{"compound": "PuNTe", "space_group": "P4/nmm", "system": "+1% isotropic strain within the (001) plane", "method": "HSE12", "total magnetic moment per atom [Bohr magnetons per atom]": 1.17}